DD-PBE0 on HSE06 geometries gives Rh replacing Ti in tetragonal strontium titanium oxide (charge +1, spin 1, about C1 symmetry, nucleus: Rh with 6 O at 1.86 to 1.99 Å, part of the defect and with the most spin) (remark: transition-metal guests' couplings missed their lab check; some of the distortion may be the host's own; the orbital term is left out, and may be large) an isotropic ¹⁰³Rh hyperfine coupling a of 34.4 MHz and an axial ¹⁰³Rh hyperfine coupling b (A∥ = a + 2b) of -10.3 MHz. hybrid DFT (HSE06) predicts that Rh replacing Sn in rutile stannic oxide (charge 0, spin 1/2, about D2h symmetry, nucleus: Rh with 6 O at 1.97 to 2.01 Å, part of the defect and with the most spin) (remark: transition-metal guests' couplings missed their lab check; the orbital term is left out, and may be large) has an isotropic ¹⁰³Rh hyperfine coupling a of 41.0 MHz and an axial ¹⁰³Rh hyperfine coupling b (A∥ = a + 2b) of 23.6 MHz.